DFT results

formula	space group	system	theory	remark	Hf-N bond length (most elongated bond of this type) under a tensile strain of 35% [Å]	Hf-N bond length (most elongated bond of this type) under a tensile strain of 37.5% [Å]	Hf-N bond length (most elongated bond of this type) under a tensile strain of 40% [Å]	Hf-N bond length (most elongated bond of this type) under a tensile strain of 42.5% [Å]	Hf-N bond length (most elongated bond of this type) under a tensile strain of 45% [Å]	Hf-N bond length (most elongated bond of this type) under a tensile strain of 47.5% [Å]
HfN	Fm-3m	in tension along [111], other stresses relaxed	DFT-r2SCAN	past the first instability in r2SCAN	2.498	2.522	2.547	2.570	2.594	2.616